Simulation summary

Task: estimate the HSE06 result for CuVAl in I4mm.
Answer: DOS near EF (about ±0.2 eV) 0.339 states/eV per atom and average Fermi velocity 5.811 10⁵ m/s

Q: What does PBEsol+SOC give for Co₆PtPd in P4/mmm?
A: The computed bandgap is 0.00 eV.

Task: estimate the SevenNet-0 (machine-learned potential) result for NaAgF₃ in Pm-3m.
Answer: elastic-constant Debye temperature TD 199.2 K

Task: estimate the PBEsol result for ordered MgSn₀.₅Si₀.₅N₂ in I-4 (-1% uniaxial strain along [001]).
Answer: frequency of the lowest Γ-point optical mode (negative values denote imaginary frequencies) 226.5 cm^-1, average electronic part of the relative permittivity 5.217, n∞ (orientational average) 2.284 and birefringence (ne − no) 0.093